{"formula": "trigonal Co₂Rh intermetallic", "sg": "P-3m1, no. 164", "xc": "PET-OMat-S (machine-learned potential)", "formation energy [eV per atom]": 0.1}